DFT results

When SiI2 adsorbed on O-precovered (5.9 nm⁻²) Si-terminated Mo3Si(110) (A = 1.35 nm²) is calculated with rev-vdW-DF2 (remark: this method missed its lab check on clean surfaces; the layer rearranges into a higher form than its reference, and a lower one may exist; an adsorbed state may be short-lived), the E_ads (negative if bound) is -2.33 eV and the adsorption energy relative to that on the clean surface (positive = destabilized) is 0.63 eV.
We ran rev-vdW-DF2 on CH3CH2I adsorbed on a Rh(111) slab already carrying 2.5 Me-amd per nm² (1.57 nm² cell, Me-amd: N,N'-dimethylacetamidinate) and found that its shortest interfacial I–Rh bond, adsorbate I to surface Rh is 2.69 Å, its longest C-H bond length in the adsorbate is 1.11 Å, its C–C bond length in the adsorbate is 1.51 Å and its adsorbate C–I bond length is 2.30 Å.
We ran r2SCAN on an O atom (neighbours In at 2.16 Å (which has 5 O), In at 2.19 Å (5 O), In at 2.24 Å (5 O); 2.52 Å from the defect) at an O vacancy with one H 3.3 Å away (charge -1; as H on metal; the missing O was bonded to 3 In; the metals nearest to the vacant site are In at 1.4 Å, In at 1.9 Å, In at 2.3 Å, In at 3.1 Å and In at 3.8 Å) in amorphous In2O3 (remark: not checked against measurements; a learned potential made the glass; metals trap two of the electrons, and in HSE06 such forms are almost never as stable as charge +1; without the cell's charged background, about 0.2 eV higher per unit of positive charge; with the core hole its sign may differ) and found that its O 1s binding energy shift in the initial-state approximation, relative to the O mean in the pristine film is -0.85 eV and its initial-state O 1s core-level binding energy shift relative to the same atom in the defect-free structure is -0.74 eV.
When a recoiling Ga atom in InGaAs2 (CuAu-ordered zinc blende structure, bonded to 4 As, 144-atom cell at 0 K, kicked along [-0.41 -1 -0.02], 41° from pointing at a bonded neighbour, on a line that passes 1.3 Å from the As atom 4.7 Å ahead, one trajectory after a recoil of 24.8 eV) is calculated with RPBE on r²SCAN geometries (remark: not checked against measurements), the stored energy E_stored of the displacement damage after structural relaxation is 4.29 eV.
When a defect pair of a substitutional lanthanum impurity at the zirconium site and a substitutional fluorine impurity at the oxygen site in monoclinic ZrO2 (P21/c) (charge +1, spin 1/2, on the O site with 3 Zr at a mean 2.09 Å, about C1 symmetry, nucleus: Zr with 7 O at 2.03 to 2.47 Å, 2.06 Å from the atom with the most spin) is calculated with r²SCAN on HSE06 geometries (remark: a lower, rearranged state exists; the isotropic part is numerically unsure by about 3 MHz; the isotropic part lacks core polarization; in a test radical the isotropic part was over 25% off the all-electron value), the isotropic ⁹¹Zr HFCC is 11.5 MHz.
When the etch step *InCl + HCl(g) → *InCl-Cl + H (on 1 P), where Cl is shared with In (HCl splitting its H-Cl bond; once the site has reacted with 1 HCl) on unpassivated InP(110) surface (cell area 1.47 nm²) is calculated with RPBE//r²SCAN+rVV10 (remark: not checked against measurements), the adsorption energy before reaction (negative if bound) is -0.26 eV.
When the adsorption system SiH3OC(CH3)(CHC(CH3)(O)) on iridium (100) is calculated with rev-vdW-DF2 (remark: this method missed its lab check on binding energies; a lower, chelated state may have been missed), the harmonic-oscillator adsorption free energy at 10 Pa, 200 °C is -0.60 eV, the harmonic-oscillator adsorption free energy at 10 Pa, 300 °C is -0.28 eV and the harmonic-oscillator adsorption free energy at 10 Pa, 400 °C is 0.03 eV.
We ran r²SCAN+rVV10 on EtOH adsorbed on α-quartz SiO2(0001) with 9.7 F per nm² (0.70 intact molecules per nm²) and found that its surface deformation energy is 0.81 eV, its ΔE_def of the adsorbate is 0.03 eV, its adsorbate-slab interaction energy, excluding deformation energies is -1.36 eV and its adsorption energy contribution from nonlocal vdW correlation is -0.20 eV.
When CF2C(O)CC(CF3)O* dissociating to CF2C(O)CC(CF2)O* + F* on Al/Cu-terminated η2-CuAl(001) (b < c < a) is calculated with harmonic transition-state theory on RPBE//rev-vdW-DF2, the log10 of the rate constant of the forward reaction in s⁻¹ at 200 °C is 5.9, the log10 of the rate constant of the forward reaction in s⁻¹ at 300 °C is 7.1, the log10 of the rate constant of the forward reaction in s⁻¹ at 400 °C is 7.9 and the log10 of the reverse rate coefficient in s⁻¹ per surface site at 300 °C, for unit coverages of the reacting species is -4.6.
We ran r2SCAN on dissolved Os in MoSi2 (I4/mmm) (rich limits set by the pure elements or spontaneous vacancies, ignoring other compounds) (remark: not checked against measurements; may not be converged with the cell's size; this route is in doubt) and found that its activation energy for interstitial diffusion at equilibrium under Mo-rich conditions, referenced to the most stable site is 7.79 eV and its activation energy for interstitial diffusion at equilibrium under Si-rich conditions, referenced to the most stable site is 9.20 eV.
We ran RPBE at r²SCAN's lattice on a defect pair of an aluminum-site vacancy and a substitutional carbon impurity at the aluminum site in corundum (Al2O3) (charge state +3, C3 symmetry) (remark: the ground state's spin is unsure) and found that its interatomic distance d_C–O from the defect C, averaged over 3 adjacent O atoms is 1.296 Å.
We ran r²SCAN+rVV10 on wurtzite-structure AlN containing 4.17 at.% lithium and 4.17 at.% tantalum relative to total cations (zero pressure, single Al44Li2Ta2N48 SQS realization, uniform (no nucleation or domain walls) switching through the layered hexagonal structure) and found that its volume per cation at the transition state is 19.92 Å3, its lattice parameter ratio c/a of the transition-state structure is 1.302 and its theoretical electronic band gap (at the transition state) is 2.2 eV.